DFT results

Within PET-OMat-S (machine-learned potential), LuLaIr6B4 (P6/mmm) is found to have an enthalpy of formation of -0.66 eV/atom.

Within DFT-PBEsol, Ge1 Si1 V1 Zr1 (Pmm2, #25) (+1.2% biaxial strain in the (001) plane) is found to have an out-of-plane strain ε⊥ for the (001) orientation of -1.707 %.

As3 Ga1 Sb2 (I-4m2, #119) was studied in MACE-MPA-0 (machine-learned potential) (remark: without LO-TO splitting), where its highest Γ-point phonon frequency equals 207 cm^-1.

Within DFT-PBEsol, Mo3 Nb1 (Cmmm, #65) (+1% uniaxial strain along [010]) is found to have a DOS near EF (about ±0.2 eV) of 0.507 states/eV per atom, an average Fermi velocity of 7.199 10⁵ m/s, a strain energy of 1.278 meV atom⁻¹ and a σ (uniaxial, tension positive) of 2.657 GPa.

TaIrO4 (P21/c) (at 15 GPa) was studied in HSE06@PBE, where its calculated Eg equals 1.67 eV.

Within Stillinger-Weber (force field), Cd1 Hg1 S1 Te1 (R3m, #160) is found to have an elastic stiffness constant C44 of 19.69 GPa.

Ba1 O6 Ru2 Sr1 (Imm2, #44) (at 20 GPa) was studied in DFT-PBEsol, where its a equals 5.403 Å, its unit-cell edge length b equals 7.638 Å, its cell length c equals 5.461 Å, its density equals 7.708 g/cc, its ⟨dNN⟩ equals 2.039 Å and its shortest O–X distance (X in the first shell) equals 1.919 Å.

Within DFT-PBEsol, Ce1 Zn5 (P6/mmm, #191) (-1.2% biaxial strain in the (11-20) plane) (remark: doubtful) is found to have a DOS near EF (about ±0.2 eV) of 1.236 states/eV per atom and a spin polarisation near the Fermi level of 53.37 %.

Within DFT-PBE, FeNi4 (C2/m) (-0.8% uniaxial strain along [100]) is found to have a net magnetization of 1.02 μ_B/atom. Experiment gives unstrained Fe0.2Ni0.8 (alloy, Fm-3m) a saturation moment per atom of 1.04 μB.

Within DFT-PBEsol, Mn1 Te2 Zn1 (Pmmm, #47) (+2.25% biaxial strain in the (010) plane, other dimensions held) is found to have a ⟨dNN⟩ of 2.843 Å, a shortest Zn–X distance (X in the first shell) of 2.843 Å and a longest center-to-vertex distance in the Zn coordination polyhedron of 2.900 Å.

cuprite (Cu2O) (+1% uniaxial strain along [111]) was studied in PET-OMat-S (machine-learned potential), where its wavenumber of the lowest-lying optical phonon at the Brillouin zone centre (negative if imaginary) equals 39.59 cm^-1.

C1 Si3 (P-4m2, #115) was studied in DFT-PBE, where its bulk modulus K equals 122 GPa.

TiWO5 (Pmn21) (at 6 GPa) was studied in MACE-MPA-0 (machine-learned potential), where its average volume per atom equals 13.2 Å^3/atom.

Within rev-vdW-DF2, Hg1 Pb1 Se1 Te1 (R3m, #160) (remark: doubtful: it includes the strain energy of another functional's geometry) is found to have an enthalpy of formation of -0.09 eV/atom.

Within DFT-PBEsol, Au1 C6 (P6/mmm, #191) (at 12 GPa) is found to have a DOS near EF (about ±0.2 eV) of 0.134 states/eV per atom.

CaZnO2 (R-3m) (R-3m order with 38% unlike pairs) was studied in DFT (LDA) (remark: doubtful: it includes the strain energy of another functional's geometry), where its energy relative to the R-3m ordering with 25% unlike pairs equals -6.420 meV atom⁻¹.

Within rSCAN, C (Ia-3, #206) (+1.2% biaxial strain in the (110) plane) is found to have a calculated lowest direct bandgap of 2.724 eV. In the lab, unstrained C (diamond, Fd-3m) shows a smallest direct gap of 7.12 eV (single crystal, 133 K, reflectance).

Mg2 O6 Ti1 Zr1 (R3, #146) was studied in SevenNet-0 (machine-learned potential), where its average volume per atom equals 11.2 Å^3/atom.

Within DFT (LDA), MnTe (P63/mmc) (+3.6% biaxial strain in the (0001) plane) (remark: doubtful) is found to have a DOS near EF (about ±0.2 eV) of 0.271 states/eV per atom.

Ir7 Ni1 (C2/m, #12) (-1.2% biaxial strain in the (100) plane) was studied in DFT-PBEsol, where its a equals 9.362 Å, its unit-cell edge length b equals 5.311 Å, its cell length c equals 4.590 Å, its density equals 21.63 g/cc, its ⟨dNN⟩ equals 2.641 Å and its shortest Ir–X distance (X in the first shell) equals 2.621 Å.

Within DFT (LDA), Hf1 O4 W1 (P2_1/c, #14) (-1% uniaxial strain along [010]) is found to have a DOS near EF (about ±0.4 eV) of 0.555 states/eV per atom, a strain energy of 0.431 meV atom⁻¹ and a σ (uniaxial, tension positive) of -1.052 GPa.

Ba3ZrSn2O9 (P4/mmm) was studied in DFT-PBE, where its hole effective mass (harmonic mean over directions) equals 1.303 mₑ.

Within DFT-PBE, Ba1 I4 Li2 (P-42m, #111) is found to have an enthalpy of formation of -1.52 eV/atom.

Within DFT-r2SCAN, Hf1 N2 Zr1 (R-3m, #166) (-2.25% biaxial strain in the (0001) plane) is found to have a calculated Eg of 0.00 eV.